DFT results

Sc6BCSn2 (space group Fm-3m)
functional: LAK
remark: doubtful: it includes the strain energy of another functional's geometry
mixing enthalpy with respect to Pm-3m Sc3BSn and Pm-3m Sc3CSn: -9.550 meV per atom